Simulation summary

RbPbP (space group P3m1)
functional: r2SCAN+rVV10
ab-plane hole mass: 0.96 m_0
c-axis hole effective mass: 0.30 m_0

TlRhO2 (space group P21/m)
functional: r2SCAN+rVV10
hole effective mass along a direction 26° from [101]: 4.5 m_0
hole eff. mass (b direction): 5.0 m_0
hole effective mass along a direction 9° from [10−1]: 12 m_0

CBr3F (space group Pnma)
functional: r2SCAN+rVV10
hole eff. mass (b direction): 1.6 m_0
a-axis hole effective mass: 9.2 m_0
c-axis hole effective mass: 12 m_0

BaICl (space group Pnma)
functional: r2SCAN+rVV10
c-axis hole effective mass: 0.87 m_0
hole eff. mass (b direction): 1.7 m_0
a-axis hole effective mass: 3.8 m_0

KInCr2O8 (space group R-3)
functional: DFT-r2SCAN
ab-plane hole mass: 7.2 m_0
c-axis hole effective mass: 7.7 m_0

AgTaBr6 (space group C2/m)
functional: r2SCAN+rVV10
effective hole mass mh parallel to [101]: 0.50 m_0
hole eff. mass (b direction): 1.7 m_0
hole effective mass along a direction 2° from [10−1]: 12 m_0

Tl2AcBiS4 (space group P2/m)
functional: r2SCAN+rVV10
effective hole mass along the ab-plane normal: 0.36 m_0
hole eff. mass (b direction): 0.58 m_0
a-axis hole effective mass: 0.61 m_0

LiPbPaS4 (space group Imma)
functional: r2SCAN+rVV10
c-axis hole effective mass: 0.61 m_0
a-axis hole effective mass: 1.2 m_0
hole eff. mass (b direction): 3.1 m_0

Sr2RhH5 (space group I4mm)
functional: DFT-r2SCAN
ab-plane hole mass: 1.7 m_0
c-axis hole effective mass: 1.7 m_0

NaBiWTeO8 (space group I-4)
functional: DFT-r2SCAN
ab-plane hole mass: 4.5 m_0
c-axis hole effective mass: 8.1 m_0

Li2MnUCl8 (space group P2/m)
functional: r2SCAN+U+rVV10
c-axis hole effective mass: 18 m_0
hole eff. mass (b direction): 24 m_0

HgCd2S3 (space group Cc)
functional: r2SCAN+rVV10
hole mass 2° off the ab-plane normal: 0.74 m_0
hole band mass in a direction inclined at 2° to [100]: 0.86 m_0
hole eff. mass (b direction): 0.88 m_0

CdHf(PO4)2 (space group C2/m)
functional: DFT-r2SCAN
hole eff. mass (b direction): 1.5 m_0
hole effective mass at 11° from the a* axis: 4.7 m_0
hole effective mass at 11° from the c axis: 7.3 m_0

InVBr3 (space group Pnma)
functional: r2SCAN+U+rVV10
a-axis hole effective mass: 1.2 m_0
hole eff. mass (b direction): 1.9 m_0
c-axis hole effective mass: 3.1 m_0

Cu2In2Hf3Se8 (space group C2/m)
functional: DFT-r2SCAN
hole eff. mass (b direction): 0.33 m_0
hole mass 9° off the ab-plane normal: 0.83 m_0
hole band mass in a direction inclined at 9° to [100]: 6.3 m_0

BaZnOS (space group Pca21)
functional: DFT-r2SCAN
c-axis hole effective mass: 0.43 m_0
hole eff. mass (b direction): 2.7 m_0
a-axis hole effective mass: 24 m_0

K2FeGeTe4 (space group I-42m)
functional: r2SCAN+rVV10
ab-plane hole mass: 14 m_0
c-axis hole effective mass: 0.38 m_0

Mo(PO4)F (space group C2/m)
functional: r2SCAN+U
hole eff. mass (b direction): 1.3 m_0
hole mass 4° off the ab-plane normal: 18 m_0

Rb3MnGe2Br9 (space group P-3m1)
functional: r2SCAN+U+rVV10
ab-plane hole mass: 1.2 m_0
c-axis hole effective mass: 1.6 m_0

KBa2CoO4 (space group I4/mmm)
functional: r2SCAN+U
ab-plane hole mass: 4.0 m_0
c-axis hole effective mass: 3.5 m_0

ZrO2 (space group C2/m)
functional: DFT-r2SCAN
hole effective mass at 10° from the a* axis: 1.5 m_0
hole eff. mass (b direction): 2.9 m_0
hole effective mass at 10° from the c axis: 7.0 m_0

Ba6Mg7F26 (space group Immm)
functional: DFT-r2SCAN
hole eff. mass (b direction): 4.6 m_0
a-axis hole effective mass: 28 m_0

NaSr3OsO6 (space group R-3c)
functional: DFT-r2SCAN
ab-plane hole mass: 8.1 m_0
c-axis hole effective mass: 9.9 m_0

K2LaPuSe4 (space group P2/m)
functional: r2SCAN+rVV10
a-axis hole effective mass: 5.4 m_0
hole eff. mass (b direction): 8.4 m_0
effective hole mass along the ab-plane normal: 47 m_0

MgSc2F8 (space group C2/m)
functional: DFT-r2SCAN
hole effective mass along a direction 12° from [10−1]: 2.9 m_0
hole eff. mass (b direction): 3.6 m_0
hole effective mass along a direction 20° from [101]: 7.1 m_0

Ba7Ca2Mn5O20 (space group R-3m)
functional: r2SCAN+U
ab-plane hole mass: 1.9 m_0

Cd6FeO8 (space group I4/mmm)
functional: r2SCAN+U
ab-plane hole mass: 0.78 m_0
c-axis hole effective mass: 2.2 m_0

Ca2LaAgTe4 (space group P2/m)
functional: r2SCAN+rVV10
hole eff. mass (b direction): 0.36 m_0
effective hole mass mh parallel to [101]: 0.92 m_0
hole effective mass along a direction 2° from [10−1]: 8.4 m_0

NiMn5O12 (space group C2/m)
functional: r2SCAN+U+rVV10
a-axis hole effective mass: 3.2 m_0
hole eff. mass (b direction): 3.2 m_0
effective hole mass along the ab-plane normal: 8.5 m_0

KCeBr3 (space group C2/m)
functional: r2SCAN+U
hole eff. mass (b direction): 4.0 m_0
hole band mass in a direction inclined at 6° to [100]: 4.5 m_0
hole mass 6° off the ab-plane normal: 26 m_0

KCrP2Se3S4 (space group C2)
functional: r2SCAN+rVV10
effective hole mass mh parallel to [101]: 0.48 m_0
hole eff. mass (b direction): 37 m_0

Sr(XeF2)3(PF6)2 (space group C2/m)
functional: r2SCAN+rVV10
hole band mass in a direction inclined at 4° to [100]: 34 m_0